Simulation summary

Calculations on a van der Waals heterostructure of monolayer PtSe₂ on polar monolayer Ga₂S₃ (α-In₂Se₃ structure) (1×1-on-1×1 interface, polar layer strained to the common lattice, its dipole oriented away from the PtSe₂ adjoining its hexacoordinate side) with rev-vdW-DF2 with spin-orbit coupling (remark: not checked against measurements) yield a vacuum-aligned VBM (upper-side vacuum as zero, at 0.31 of the Γ-to-K path) of -5.630 eV, a layer-resolved VBM weight (layer 1, numbered bottom to top) of 16 %, a layer-resolved VBM weight (layer 2, numbered bottom to top) of 84 %, a CBM energy at the Γ point referenced to the top-surface vacuum level of -5.445 eV, a layer 1 character of the conduction-band minimum (bottom layer = 1) of 89 % and a layer 2 character of the conduction-band minimum (bottom layer = 1) of 11 %.

With HSE06 on r2SCAN+rVV10 geometries, we obtain for the H-WSTe/MoSe₂ heterobilayer with AbA BaB stacking (top layer S-W-Te from the bottom up) (site letters run upward, cations lowercase and anions uppercase, layers constrained to equal in-plane lattice constants) (remark: not checked against measurements) a zone-center VBM energy with the top-side vacuum level set to zero of -4.021 eV, a layer-resolved VBM weight (layer 1, numbered bottom to top) of 54 %, a layer-resolved VBM weight (layer 2, numbered bottom to top) of 46 %, a CB edge position (0.56 of the way from the zone centre to K) vs. top vacuum level of -2.862 eV, a layer 1 character of the conduction-band minimum (bottom layer = 1) of 4 % and a layer 2 character of the conduction-band minimum (bottom layer = 1) of 96 %.

With rev-vdW-DF2 with spin-orbit coupling, we obtain for 2L WS₂ (3R, AbA/BcB) (under -1% biaxial strain, stacking listed bottom to top, anions in uppercase) (remark: not checked against measurements) a zone-center VBM energy with the top-side vacuum level set to zero of -5.649 eV, a layer-resolved VBM weight (layer 1, numbered bottom to top) of 47 %, a layer-resolved VBM weight (layer 2, numbered bottom to top) of 53 %, a CB edge position (0.53 of the way from the zone centre to K) vs. top vacuum level of -4.314 eV, a layer 1 character of the conduction-band minimum (bottom layer = 1) of 61 % and a layer 2 character of the conduction-band minimum (bottom layer = 1) of 39 %.

With GGA-PBEsol, we obtain for a two-dimensional CuInP₂S₆ monolayer of the CuInP₂S₆ type (Pup state at a biaxial strain of +4%, relaxed from a polar geometry) (remark: not checked against measurements) a VBM relative to the vacuum level above of -5.945 eV and an EC − E_vac,top of -4.645 eV.

With optB86b-vdW, we obtain for a bilayer of PtSSe (S-Pt-Se from the bottom) on H-MoTe2 in AbA CaB stacking (site letters run upward, cations lowercase and anions uppercase, layers constrained to equal in-plane lattice constants) (remark: not checked against measurements) a VBM relative to the vacuum level above of -4.744 eV and an EC − E_vac,top of -4.310 eV.

Calculations on 2D GeS (monolayer, SnS prototype) (initially polar structure relaxed at +2% zigzag strain and fixed armchair cell length) with LDA (remark: not checked against measurements) yield a VBM relative to the vacuum level above of -4.871 eV and an EC − E_vac,top of -3.508 eV.

With HSE06 on r2SCAN+rVV10 geometries, we obtain for a monolayer of SnS₂ stacked on an identically oriented ZrS₂ monolayer in the AbC BcA arrangement (site letters run upward, cations lowercase and anions uppercase, layers constrained to equal in-plane lattice constants) (remark: not checked against measurements) a zone-center VBM energy with the top-side vacuum level set to zero of -7.127 eV, a layer-resolved VBM weight (layer 1, numbered bottom to top) of 99 %, a layer-resolved VBM weight (layer 2, numbered bottom to top) of 1 %, a CBM energy at the M point referenced to the top-surface vacuum level of -5.209 eV, a layer 1 character of the conduction-band minimum (bottom layer = 1) of 80 % and a layer 2 character of the conduction-band minimum (bottom layer = 1) of 20 %.

Calculations on a 5-layer stack of WSe2 in AbA BaB AcA CaC AcA stacking (stacking listed bottom to top, anions in uppercase) with r2SCAN+rVV10 (remark: not checked against measurements) yield a zone-center VBM energy with the top-side vacuum level set to zero of -5.081 eV, a layer-resolved VBM weight (layer 1, numbered bottom to top) of 3 %, a layer-resolved VBM weight (layer 2, numbered bottom to top) of 18 %, a layer-resolved VBM weight (layer 3, numbered bottom to top) of 39 %, a layer-resolved VBM weight (layer 4, numbered bottom to top) of 33 % and a layer-resolved VBM weight (layer 5, numbered bottom to top) of 8 %.

With rev-vdW-DF2 with spin-orbit coupling, we obtain for monolayer PtSe₂ on monolayer HfS₂ in antiparallel AbC BaC stacking (site letters run upward, cations lowercase and anions uppercase, layers constrained to equal in-plane lattice constants) (remark: not checked against measurements) a zone-center VBM energy with the top-side vacuum level set to zero of -5.566 eV, a layer-resolved VBM weight (layer 1, numbered bottom to top) of 0.00 %, a layer-resolved VBM weight (layer 2, numbered bottom to top) of 100 %, a CBM energy at the M point referenced to the top-surface vacuum level of -5.407 eV, a layer 1 character of the conduction-band minimum (bottom layer = 1) of 99 % and a layer 2 character of the conduction-band minimum (bottom layer = 1) of 1 %.

With rev-vdW-DF2 with spin-orbit coupling, we obtain for a MoS₂(bottom)/MoS₂(middle)/WS₂(top) trilayer in AbA CaC AcA registry (site letters run upward, cations lowercase and anions uppercase, layers constrained to equal in-plane lattice constants) (remark: not checked against measurements) a zone-center VBM energy with the top-side vacuum level set to zero of -5.522 eV, a layer-resolved VBM weight (layer 1, numbered bottom to top) of 22 %, a layer-resolved VBM weight (layer 2, numbered bottom to top) of 54 %, a layer-resolved VBM weight (layer 3, numbered bottom to top) of 25 %, a CB edge position (0.53 of the way from the zone centre to K) vs. top vacuum level of -4.452 eV and a layer 1 character of the conduction-band minimum (bottom layer = 1) of 27 %.

Calculations on 4-layer MoSe₂ with AbA BcB CbC AcA stacking (stacking listed bottom to top, anions in uppercase) with rev-vdW-DF2 with spin-orbit coupling (remark: not checked against measurements) yield a zone-center VBM energy with the top-side vacuum level set to zero of -5.181 eV, a layer-resolved VBM weight (layer 1, numbered bottom to top) of 9 %, a layer-resolved VBM weight (layer 2, numbered bottom to top) of 41 %, a layer-resolved VBM weight (layer 3, numbered bottom to top) of 41 %, a layer-resolved VBM weight (layer 4, numbered bottom to top) of 9 % and a CB edge position (0.56 of the way from the zone centre to K) vs. top vacuum level of -4.255 eV.

With r2SCAN+rVV10, we obtain for a 5-layer stack of BN in Ab Ba Ac Ca Ac stacking (stacking listed bottom to top, anions in uppercase) (remark: not checked against measurements) a vacuum-aligned VBM (upper-side vacuum as zero, at 0.95 of the Γ-to-K path) of -5.969 eV, a layer-resolved VBM weight (layer 1, numbered bottom to top) of 62 %, a layer-resolved VBM weight (layer 2, numbered bottom to top) of 38 %, a layer-resolved VBM weight (layer 3, numbered bottom to top) of 1 %, a layer-resolved VBM weight (layer 4, numbered bottom to top) of 0.00 % and a layer-resolved VBM weight (layer 5, numbered bottom to top) of 0.00 %.

With rev-vdW-DF2 with spin-orbit coupling, we obtain for an antiparallel bilayer of SnSe2 on GaSe in AbbA BaC stacking (sites lettered from the bottom, anions in capitals, strained to a common lattice) (remark: not checked against measurements) a vacuum-aligned VBM (upper-side vacuum as zero, at 0.21 of the Γ-to-K path) of -5.896 eV, a layer-resolved VBM weight (layer 1, numbered bottom to top) of 78 %, a layer-resolved VBM weight (layer 2, numbered bottom to top) of 22 %, a CBM energy at the M point referenced to the top-surface vacuum level of -5.449 eV, a layer 1 character of the conduction-band minimum (bottom layer = 1) of 4 % and a layer 2 character of the conduction-band minimum (bottom layer = 1) of 96 %.

With r2SCAN+rVV10, we obtain for a bilayer of MoSSe (S-Mo-Se from the bottom) in AbA BcB stacking (stacking listed bottom to top, anions in uppercase) (remark: not checked against measurements) a zone-center VBM energy with the top-side vacuum level set to zero of -4.740 eV, a layer-resolved VBM weight (layer 1, numbered bottom to top) of 79 %, a layer-resolved VBM weight (layer 2, numbered bottom to top) of 21 %, a vacuum-aligned CBM at K (top-side vacuum reference) of -3.835 eV, a layer 1 character of the conduction-band minimum (bottom layer = 1) of 0.00 % and a layer 2 character of the conduction-band minimum (bottom layer = 1) of 100 %.

With rev-vdW-DF2, we obtain for a 3-layer stack of InSe in AbbA BaaB AbbA stacking (stacking listed bottom to top, anions in uppercase) (remark: not checked against measurements) a VBM relative to the vacuum level above of -5.733 eV and an EC − E_vac,top of -4.979 eV.

Calculations on an anti-aligned PtSe₂ bilayer in the AbC AcB registry (layers pressed together at 4 GPa, registry given from bottom to top, anions as capital letters) with LDA (remark: not checked against measurements) yield a VBM relative to the vacuum level above of -4.938 eV and an EC − E_vac,top of -4.672 eV.